Q: What does r2SCAN give for HgHfSe<sub>2</sub> (P3m1)?
A: The calculated density is 7.505 g/cm³, the mean NN distance is 2.899 Å, the length of lattice vector a is 3.741 Å, the unit-cell parameter c is 9.806 Å and the average distance from the Se site to its 3 nearest neighbors is 2.665 Å.

Task: estimate the r2SCAN result for AlSiP (Cm).
Answer: total (electronic + ionic) dielectric constant 10.5

Q: What does r2SCAN give for Cs3KAuI2Cl (Pm)?
A: The electron effective mass is 0.69 m_0.

Task: estimate the PET-OMat-S (machine-learned potential) result for Ga2SiS (I-42d).
Answer: E<sub>form</sub> -0.27 eV per atom

Task: estimate the HSE06 result for BaAs (C2/m) (remark: doubtful: it includes the strain energy of another functional's geometry).
Answer: E<sub>form</sub> -1.18 eV per atom

Task: estimate the PBEsol result for PdRhLa<sub>2</sub> (P4/mmm).
Answer: near-Fermi-level density of states (DOS, window half-width ≈ 0.2 eV) 0.595 states/eV per atom, shear modulus (VRH average) 16.12 GPa, Hill-averaged Young's modulus 45.50 GPa, C<sub>11</sub> 125.1 GPa, C<sub>12</sub> 67.75 GPa and C<sub>13</sub> 66.53 GPa

Task: estimate the HSE06 result for SnGeTiO<sub>6</sub> (P312).
Answer: calculated bandgap 4.17 eV

Task: estimate the HSE06 result for AlKSe<sub>2</sub>O<sub>8</sub> (C2/m).
Answer: calculated bandgap 5.56 eV

Q: What does MACE-MPA-0 (machine-learned potential) give for OsYNaH<sub>6</sub> (F-43m) (pressure: 4 GPa)?
A: The volume is 9.3 Å^3/atom.

Q: What does PET-OMat-S (machine-learned potential) give for Al<sub>6</sub>Fe<sub>3</sub>Ti<sub>2</sub>Hf (Imm2)?
A: The shear modulus (VRH average) is 60.92 GPa, the Hill-averaged Young's modulus is 160.3 GPa, the Hill-averaged Poisson ratio is 0.315, the longitudinal sound speed in the polycrystalline material is 6.160 km/s, the transverse acoustic velocity v<sub>T</sub> in polycrystalline form is 3.199 km/s and the Debye temperature derived from elastic moduli is 441.9 K.

Task: estimate the r2SCAN result for PtIrMoW (Pmmm) (remark: without LO-TO splitting).
Answer: ω<sub>max</sub>(Γ) 189 cm-1

Task: estimate the SCAN result for AuY<sub>2</sub>LiO<sub>2</sub>Te<sub>2</sub> (P-4m2) (+1.6% strain applied along the [100] axis).
Answer: energy difference ΔE with respect to the unstrained lattice 1.891 meV/atom and applied uniaxial stress (σ > 0 for tension) 1.916 GPa

Task: estimate the LDA result for Pt<sub>2</sub>Ta<sub>2</sub>Sr (I4/mmm).
Answer: volume 21.2 Å^3/atom

Q: What does HSE06 give for MgZnSi2Sb3P (P1) (+1.6% uniaxial strain along [001])?
A: The lowest ω<sub>opt</sub>(Γ) (< 0 if imaginary) is 63.24 cm-1.

When CoSi2 (Fm-3m) is measured, the formation enthalpy is -103 kJ/mol.
Task: estimate the WC result for CoSi2 (P4/mmm).
Answer: E<sub>form</sub> -0.42 eV per atom

Q: What does HSE06 give for Mg<sub>2</sub>GeSe<sub>4</sub> (Fd-3m) (pressure: 3 GPa)?
A: The volume is 21.9 Å^3/atom.

Task: estimate the HSE06+D3(BJ) result for As<sub>4</sub>Se<sub>5</sub> (P2<sub>1</sub>/m) (pressure: 3 GPa).
Answer: volume 23.2 Å^3/atom

Task: estimate the r2SCAN result for Mo<sub>3</sub>Ti<sub>3</sub>Ge<sub>2</sub>Si (P-62m) (-1% strain applied along the [0001] axis).
Answer: volume 15.3 Å^3/atom

Q: What does HISS give for Ru<sub>2</sub>Mo<sub>3</sub>Cr (R-3m) (+1.2% (11-20) biaxial strain)?
A: The volume is 14.4 Å^3/atom.

Q: What does MACE-MPA-0+D3(BJ) (machine-learned potential) give for MgIn2SiO6 (R3)?
A: The shear modulus (VRH average) is 90.16 GPa, the Hill-averaged Young's modulus is 227.4 GPa, the C<sub>11</sub> is 331.7 GPa, the C<sub>12</sub> is 139.1 GPa, the C<sub>13</sub> is 80.44 GPa and the C<sub>33</sub> is 215.4 GPa.

Q: What does WC give for HgSb<sub>2</sub>Te<sub>2</sub>Cl<sub>2</sub> (C2/m)?
A: The calculated bandgap is 0.54 eV.

Q: What does PBEsol give for SnGaIO<sub>6</sub> (P312) (remark: doubtful)?
A: The average electronic part of the relative permittivity is 6.458 and the n<sub>avg</sub> (long-wavelength limit, mean over directions) is 2.541.

Task: estimate the r2SCAN result for Ag<sub>3</sub>AsS<sub>2</sub>Te<sub>2</sub> (C2).
Answer: E<sub>form</sub> -0.08 eV per atom

Q: What does SevenNet-l3i5 (machine-learned potential) give for V<sub>2</sub>Si (I4/mcm)?
A: The E<sub>form</sub> is -0.43 eV per atom.

Task: estimate the HSE06 result for Ta2W2Co (I4/mmm) (remark: not the ground state).
Answer: lowest ω<sub>opt</sub>(Γ) (< 0 if imaginary) 103.2 cm-1

Task: estimate the r2SCAN+D3(BJ) result for Ba4Hf3O10 (I4/mmm).
Answer: E<sub>form</sub> -3.61 eV per atom

Task: estimate the PBEsol result for GaPt<sub>2</sub>Mg<sub>4</sub>Ge (P-6m2).
Answer: near-Fermi-level density of states (DOS, window half-width ≈ 0.2 eV) 0.166 states/eV per atom, shear modulus (VRH average) 58.42 GPa, Hill-averaged Young's modulus 145.9 GPa, C<sub>11</sub> 205.3 GPa, C<sub>12</sub> 95.19 GPa and C<sub>13</sub> 31.24 GPa

Q: What does PET-OMat-S (machine-learned potential) give for Ti<sub>2</sub>Hf<sub>2</sub>CN<sub>3</sub> (P4mm)?
A: The E<sub>form</sub> is -1.60 eV per atom.

Task: estimate the PET-OMat-S (machine-learned potential) result for Sn<sub>2</sub>CAs<sub>4</sub> (Aea2).
Answer: compression modulus 20 GPa

Q: What does QSGW give for TaAlCa<sub>2</sub>O<sub>6</sub> (Fm-3m)?
A: The calculated minimum vertical band gap is 6.715 eV.

Q: What does MACE-MPA-0 (machine-learned potential) give for Si<sub>5</sub>C (P3m1) ((0001) biaxial strain, ε<sub>∥</sub> = +1.6%, ε<sub>⊥</sub> = 0)?
A: The energy difference ΔE with respect to the unstrained lattice is 4.740 meV/atom and the average in-plane stress (σ<sub>xx</sub> + σ<sub>yy</sub>)/2 (tensile > 0) is 2.701 GPa.

Task: estimate the OFR2 result for InIrFeHf (F-43m) (-1.2% (110) biaxial strain).
Answer: near-Fermi-level density of states (DOS, window half-width ≈ 0.2 eV) 0.211 states/eV per atom, average band velocity magnitude at E<sub>F</sub> 2.285 10⁵ m/s, energy difference ΔE with respect to the unstrained lattice 5.942 meV/atom and average in-plane stress (σ<sub>xx</sub> + σ<sub>yy</sub>)/2 (tensile > 0) -4.952 GPa